{"formula": "chromium neptunium selenide CrNpSe4", "sg": "P2/m", "xc": "r2SCAN+rVV10", "E_vac − E_CBM (monolayer) [eV]": 5.56, "single-layer strain on separation from the parent crystal [%]": 0.0}